Computed values

Crystal & Case & Theory & Remark & Franck–Condon level for +2 → +1 above the valence band top of 4H-SiC [eV] & Ionic relaxation energy in charge state +1 after a vertical transition from charge state +2 [eV] & Offset ΔQ of the potential energy minima in the configuration coordinate diagram, +2/+1 [amu^½ Å] \\
\hline
interstitial C close to the interface of a nitrided SiO$_2$ layer on 4H-SiC(11-20) & d = 0.9 Å from interface 2 into the a-SiO$_2$, bonded to 1 N (charge +2), bonded to 1 H, 1 O and 2 Si (charge -2) & HSE & one site in one model; one charge is only metastable; this method missed its lab check; includes rebonding & 1.93 & 1.95 & 11.7 \\